Calculated properties

Crystal, Space group, Method, Remark, Energy of mixing from GeSe and GeS in the R-3m structure [meV/atom]
monoclinic Ge₂SeS, Cm, mBEEF, doubtful: it includes the strain energy of another functional's geometry, 0.999